Calculated properties

Calculations on Sr2MnReO6 in Fm-3m, No. 225 (under an applied pressure of 4 GPa) with MACE-MPA-0 (machine-learned potential) yield a mean atomic volume of 13.0 Å^3/atom.